Simulation summary

amorphous oxide of In and Ga in the atomic ratio 1:2, O atom (bonded to 2 In and 1 Ga; 3.78 Å from the defect) at interstitial H (charge -1; as a hydroxyl; nearest metals Ga at 2.5 Å, Ga at 2.6 Å, In at 2.6 Å, Ga at 2.8 Å and In at 2.8 Å) / HSE06 on r²SCAN geometries (remark: such values missed their lab check; a learned potential made the glass; metals trap two of the electrons, and in HSE06 such forms are almost never as stable as charge +1; includes a lasting rearrangement of the glass) / ¹⁷O quadrupole coupling C_Q (eQV_zz/h) 6.28 MHz
the reaction Ni(dmap)2* → Ni(dmap)* + dmap* on Al/Ni-terminated NiAl(110) precovered with 11.0 H per nm², 1.64 nm² cell, dmap: 1-dimethylamino-2-propoxide / rev-vdW-DF2 (remark: the barrier may be far too high, as the path may not begin at the reactant's lowest pose; the saddle has no imaginary mode on a rigid slab; the surface itself rearranges; a lower path may have been missed; DFT didn't follow the whole path) / breaking Ni-O bond distance at the TS 2.23 Å / Q_ads^TS (Bader, net) -1.04 e / ZPVE correction to the forward barrier height -0.04 eV
amorphous HfO2 on an amorphous InGaZnO4 substrate, Hf atom (bonded to 5 O at 1.98 to 2.17 Å and 1 F at 2.72 Å; bonded to the added F; 0.9 Å into the amorphous HfO2 from the interface) at an O vacancy with added F (charge +1; 0.9 Å into the amorphous InGaZnO4 from the interface) in a stack / PBEsol ΔSCF on HSE06 geometries (remark: atoms' shifts narrowly missed their lab check; one small model of the interface; includes a wider rearrangement of the stack; the frozen core made Hf's shifts 21% too large in test molecules) / Hf 4f core-level shift with respect to the mean binding energy in the interior of a-HfO2 without the defect 0.18 eV / Hf 4f initial-state shift with respect to the average binding energy in the interior of the amorphous HfO2 without the defect 0.08 eV / Hf 4f binding energy shift arising from final-state effects, relative to the average line inside the amorphous HfO2 in the absence of the defect 0.10 eV
InAlP2 [P-4m2], interstitial Pt / r2SCAN / Q_Bader(Pt), q = +2 -0.78 e / Q_Bader(Pt), q = +1 -0.82 e / Q_Bader(Pt), q = 0 -0.84 e